Within RPBE, a Si dangling-bond defect with one Si-Ge and two Si-Si back bonds near the interface between nitrided SiO2 and (110)-oriented Si0.75Ge0.25 epitaxially strained to Si (0.9 Å into the Si0.75Ge0.25 from interface 2, total charge 0, reaction: Si• + H2 → Si-H + H) (remark: one path at one site in one model; the same calculation in HSE06 missed its lab check) is found to have a total-energy change from separated reactants to separated products of 1.32 eV.
a Si dangling bond (backed by one Ge, one O and one Si) near the interface of HfO2/SiO2 on Si0.5Ge0.5(001) strained to Si (0.4 Å into the Si0.5Ge0.5 from interface 4, the lower (001) face of Si0.5Ge0.5 against SiO2, total charge 0, reaction: Si• + HF → Si-F + H) was studied in RPBE (remark: one path at one site in one model; not checked against measurements), where its total-energy change from separated reactants to separated products equals -0.03 eV.
Within r²SCAN+rVV10, an N(Si)2 dangling-bond defect near the interfaces of Si3N4 with the polar faces of GaN (1.8 Å into the amorphous Si3N4 from interface 2, the N face, (000-1), of GaN against Si3N4, total charge 0, reaction: N• + H2 → N-H + H) (remark: one path at one site in one model; not checked against measurements) is found to have a total-energy change from separated reactants to separated products of -0.04 eV.
Within r2SCAN meta-GGA, a Si dangling bond (backed by three Si, a centre of the Pb family) near the interface of SiO2 with incorporated nitrogen on Si(001) (1.0 Å into the Si from interface 1, total charge 0, reaction: Si• + H2 → Si-H + H) (remark: one path at one site in one model; the same calculation in HSE06 missed its lab check) is found to have a total-energy change from separated reactants to separated products of 1.44 eV.